- Mg5Cd [P-62m]: GGA-PBE (remark: doubtful: it includes the strain energy of another functional's geometry) ΔE_mix vs. P63/mmc Cd and P63/mmc Mg -44.35 meV atom⁻¹